First-principles data

With vdW-DF-C09, we obtain for a neutral vacancy on the Sc sublattice (VSc) (next to 1 C and 2 N) in monoclinic Sc₄CN (P2/m) (24-atom supercell, referenced to the pure elements) (remark: doubtful: it includes the strain energy of another functional's geometry) a defect formation enthalpy ΔHf of 3.46 eV.

With DFT (PBEsol), we obtain for the (1 1 0) facet of orthorhombic Sr₂Si (distrontium silicide) (Pnma) (thickness t = 8.6 Å) a VBM depth below vacuum of 2.52 eV.

Calculations on a substitutional Ru impurity at the Ga site (RuGa) in beta-gallium selenide (1 in every 16 substituted) with DD-PBE0 (remark: doubtful: the k-mesh, or the interpolation on it, may be too coarse) yield a net spin magnetic moment per cell of 0.500 μ_B and a largest on-site spin moment of 0.406 μ_B.

Calculations on a sheet of Ta3TeI7 (P63mc) (1 layer) with rVV10 yield a cleaving energy of 0.36 J/m2.

With BEEF-vdW, we obtain for rock salt indium phosphide a density of electronic states g(E) within roughly 0.4 eV on either side of the Fermi level of 0.482 states/eV per atom.

Calculations on a (311)-oriented slab of Ag (silver) (thickness ≈ 10 Å, Pd substituted for the outermost Ag) with r2SCAN meta-GGA yield a density of electronic states g(E) within roughly 0.2 eV on either side of the Fermi level of 0.350 states/eV per atom.

Calculations on orthorhombic TiCoCu₂ (Fmmm) with BEEF-vdW yield a density of electronic states g(E) within roughly 0.4 eV on either side of the Fermi level of 0.478 states/eV per atom.

With DFT-LDA, we obtain for cubic BaSrPdAg(1 1 0) (F4̄3m) (thickness t = 10.8 Å) (remark: doubtful: it includes the strain energy of another functional's geometry) a specific surface energy of 0.55 J/m2.

Calculations on a substitutional Fe impurity at the Rh site (FeRh) (10-fold site) in hexagonal YRh₄Ga₆ (P6̄m2) (1 in every 12 substituted) with r2SCAN+rVV10 yield a density of electronic states g(E) within roughly 0.4 eV on either side of the Fermi level of 0.423 states/eV per atom.

Calculations on a sheet of In2SSeTe (Cm) (2 layers) with rVV10 (remark: doubtful) yield a work function Φ of 5.14 eV.

With DFT (PBEsol), we obtain for tetragonal Y₅RuCu₄(1 1 0) (P4/mmm) (thickness t = 9.6 Å) a specific surface energy of 1.26 J/m2.

With r2SCAN+SOC, we obtain for tetragonal ZrTiNbSb (I4/mmm) a formation energy from the elements of -0.39 eV atom⁻¹.

With DFT (PBEsol), we obtain for a neutral vacancy on the Ga sublattice (VGa) (3-fold site) in tetragonal YGa₆ (P4/nbm) (cell size N_atoms = 28) a density of electronic states g(E) within roughly 0.4 eV on either side of the Fermi level of 0.311 states/eV per atom.

With HSE06 hybrid DFT, we obtain for orthorhombic Cd₄ZnSe₂Te₃ (Imm2) a V/N of 31.4 Å³ per atom.

With r2SCAN meta-GGA, we obtain for tetragonal Mg₄Ag₃Ga (P4/mmm) a V/N of 18.1 Å³ per atom.

With MACE-MPA-0+D3(BJ) (machine-learned potential), we obtain for a substitutional Bi impurity at the Sn site (BiSn) in trigonal TiSn₂PtS₈ (P3̄m1) (1 in every 6 substituted) a substitution energy of 1.27 eV.

Calculations on cubic In₂Ge(1 1 0) (Fm3̄m) (thickness t = 4.8 Å) with r2SCAN meta-GGA yield a specific surface energy of 0.51 J/m2.

With HSEsol, we obtain for a (001)-oriented slab of Na₂TiO₃ (thickness t ≈ 8 Å) a VBM depth below vacuum of 6.08 eV.

With DFT (PBEsol), we obtain for rhombohedral ordered Sn₀.₆Ge₀.₁Si₀.₃ (R3m) (remark: doubtful: it relaxed to a cell whose proportions differ from the given one's by over 8%) a density of electronic states g(E) within roughly 0.4 eV on either side of the Fermi level of 0.164 states/eV per atom.

Calculations on a (101̄0)-oriented slab of Sc₂InN (slab thickness of about 14 Å, indexed in the ordered cell, In atoms nearest the surface replaced with Ga) with r2SCAN meta-GGA yield a work function Φ of 3.38 eV.

Calculations on monoclinic MgHg₂Te₃(0 1 0) (Cc) (thickness t = 20.6 Å) with r2SCAN meta-GGA yield an electron affinity of 4.32 eV.

With PBEsol+D3(BJ), we obtain for trigonal CdZn₂STe₂(112̄0) (P3m1) (thickness t = 8.5 Å) an electron affinity of 3.72 eV.

With HSEsol, we obtain for tetragonal BaLaS₂F(1 0 0) (P4/nmm) (thickness t = 6.3 Å) a theoretical smallest direct gap of 1.176 eV.

Calculations on tetragonal HgTlCl(1 0 0) (P4/nmm) (thickness t = 10.9 Å) with HSE06 hybrid DFT yield an electron affinity of 3.64 eV.